According to vdW-DF-cx, the (100) surface of ScPd6Ga2 [C2/m] (7.6 Å film) (remark: doubtful: it includes the strain energy of another functional's geometry) has a γ<sub>surf</sub> of 1.73 J/m2.

At the GGA-PBEsol level, LaTlSeTe(11-20) surface [R3m, no. 160] (thickness t = 4.5 Å) shows a γ<sub>surf</sub> of 0.44 J/m2.

At the r²SCAN level, BaPdAg<sub>2</sub>(10-10) surface [R-3m, no. 166] (thickness t = 8.0 Å) (remark: doubtful: the cells may differ in a second way, such as a distortion that only some of them made, so their differences needn't come from the stated change) shows a γ<sub>surf</sub> of 0.78 J/m2.

According to GGA-PBEsol, KClF<sub>6</sub>(11-20) surface [R-3, no. 148] (thickness t = 7.5 Å) has a γ<sub>surf</sub> of 0.03 J/m2.

At the DFT-LDA level, Ag<sub>4</sub>SbSe<sub>4</sub>(110) surface [C2/m, no. 12] (thickness t = 14.7 Å) (remark: doubtful: it includes the strain energy of another functional's geometry) shows a γ<sub>surf</sub> of 0.41 J/m2.

According to GGA-PBEsol, La<sub>3</sub>Co<sub>3</sub>Bi(0001) surface [P6<sub>3</sub>/m, no. 176] (thickness t = 6.3 Å) has a γ<sub>surf</sub> of 1.00 J/m2.

At the HSE level, RhZn<sub>2</sub>Ga(0001) surface [P6<sub>3</sub>/mmc, no. 194] (thickness t = 4.0 Å) (remark: doubtful: it includes the strain energy of another functional's geometry) shows a γ<sub>surf</sub> of 1.17 J/m2.

According to PET-OMAD-S (machine-learned potential), Ba<sub>4</sub>Sr<sub>4</sub>Ca<sub>5</sub>(100) surface [I4/m, no. 87] (thickness t = 7.4 Å) has a γ<sub>surf</sub> of 0.31 J/m2.

At the AM05 level, TiPt<sub>5</sub>(100) surface [Cmmm, no. 65] (thickness t = 9.7 Å) (remark: doubtful: it includes the strain energy of another functional's geometry) shows a γ<sub>surf</sub> of 2.59 J/m2.

According to DFT-LDA, HgBi<sub>2</sub>(10-11) surface [P-3m1, no. 164] (thickness t = 9.4 Å) (remark: doubtful: it includes the strain energy of another functional's geometry) has a γ<sub>surf</sub> of 0.55 J/m2.

According to GGA-PBEsol, GaAl<sub>2</sub>As<sub>3</sub>(110) surface [Cmc2<sub>1</sub>, no. 36] (thickness t = 12.0 Å) has a γ<sub>surf</sub> of 0.67 J/m2.

According to PET-OMat-S (machine-learned potential), V<sub>3</sub>WCr(110) surface [C2/m, no. 12] (thickness t = 8.7 Å) has a γ<sub>surf</sub> of 2.91 J/m2.

According to r²SCAN+SOC, Hf<sub>2</sub>Zr<sub>2</sub>NbN<sub>5</sub>(110) surface [I4mm, no. 107] (thickness t = 9.0 Å) (remark: doubtful: it includes the strain energy of another functional's geometry) has a γ<sub>surf</sub> of 1.50 J/m2.

At the HISS level, BaMn<sub>2</sub>Ge<sub>2</sub>(101) surface [I4/mmm, no. 139] (thickness t = 7.7 Å) (remark: doubtful: it includes the strain energy of another functional's geometry) shows a γ<sub>surf</sub> of 1.36 J/m2.

At the HSE12s+SOC level, ordered AlAs<sub>0.2</sub>Sb<sub>0.8</sub>(100) surface [Imm2, no. 44] (thickness t = 4.3 Å) (remark: doubtful: it includes the strain energy of another functional's geometry) shows a γ<sub>surf</sub> of 0.54 J/m2.

At the SCAN level, the (110) surface of zinc-blende AlAs [F-43m] (10.0 Å film) (remark: doubtful: it includes the strain energy of another functional's geometry) shows a γ<sub>surf</sub> of 0.88 J/m2.

At the vdW-DF-C09 level, the (101) surface of La5In3 [I4/mcm] (11.0 Å film) (remark: doubtful: it includes the strain energy of another functional's geometry) shows a γ<sub>surf</sub> of 1.07 J/m2.

At the SevenNet-l3i5 (machine-learned potential) level, MgNiIn(010) surface [Pnma, no. 62] (thickness t = 10.7 Å) shows a γ<sub>surf</sub> of 0.70 J/m2.

At the r²SCAN+rVV10 level, Cs<sub>2</sub>TlMnCl<sub>6</sub>(110) surface [Fm-3m, no. 225] (thickness t = 11.2 Å) (remark: doubtful: it includes the strain energy of another functional's geometry) shows a γ<sub>surf</sub> of 0.27 J/m2.

At the r²SCAN+rVV10 level, the (11-20) surface of MgY2CoO6 [R-3] (5.4 Å film) (remark: doubtful: it includes the strain energy of another functional's geometry) shows a γ<sub>surf</sub> of 1.40 J/m2.

At the SevenNet-l3i5 (machine-learned potential) level, Sc<sub>2</sub>ZrN<sub>3</sub>(001) surface [Immm, no. 71] (thickness t = 9.5 Å) shows a γ<sub>surf</sub> of 1.94 J/m2.

At the vdW-DF2 level, the (100) surface of Ge9C [Imm2] (7.7 Å film) (remark: doubtful: it includes the strain energy of another functional's geometry) shows a γ<sub>surf</sub> of 0.66 J/m2.

At the HSE level, WSb<sub>2</sub>S(010) surface [C2/m, no. 12] (thickness t = 7.9 Å) (remark: doubtful: it includes the strain energy of another functional's geometry) shows a γ<sub>surf</sub> of 0.95 J/m2.

According to DFT-LDA, Ru<sub>3</sub>CuAl<sub>6</sub>(010) surface [Amm2, no. 38] (thickness t = 8.7 Å) (remark: doubtful: it includes the strain energy of another functional's geometry) has a γ<sub>surf</sub> of 1.84 J/m2.

According to r²SCAN+rVV10, Ni<sub>4</sub>Cu<sub>3</sub>Zn(100) surface [I4/mmm, no. 139] (thickness t = 9.9 Å) has a γ<sub>surf</sub> of 2.32 J/m2.

According to HSE, SrNi<sub>2</sub>Si(100) surface [Pmmn, no. 59] (thickness t = 4.0 Å) (remark: doubtful: it includes the strain energy of another functional's geometry) has a γ<sub>surf</sub> of 1.25 J/m2.

At the MS2 level, CrFeSi(110) surface [F-43m, no. 216] (thickness t = 13.1 Å) (remark: doubtful: it includes the strain energy of another functional's geometry) shows a γ<sub>surf</sub> of 3.09 J/m2.

According to optB88-vdW, the (10-10) surface of Ca3IrIn3Ge2 [P-62m] (19.0 Å film) (remark: doubtful: it includes the strain energy of another functional's geometry) has a γ<sub>surf</sub> of 1.02 J/m2.

At the PET-OMAD-S (machine-learned potential) level, P<sub>4</sub>N<sub>6</sub>O(010) surface [Pnnm, no. 58] (thickness t = 3.4 Å) shows a γ<sub>surf</sub> of 1.30 J/m2.

According to HSE, LaSc<sub>2</sub>Al<sub>2</sub>(100) surface [P4/mbm, no. 127] (thickness t = 4.3 Å) (remark: doubtful: it includes the strain energy of another functional's geometry) has a γ<sub>surf</sub> of 1.36 J/m2.

At the GGA-PBEsol level, AuAg<sub>4</sub>In(100) surface [C2/m, no. 12] (thickness t = 8.7 Å) shows a γ<sub>surf</sub> of 1.05 J/m2.

At the PBEsol+D3(BJ) level, SrSnF<sub>6</sub>(001) surface [Fm-3m, no. 225] (thickness t = 13.1 Å) shows a γ<sub>surf</sub> of 0.37 J/m2.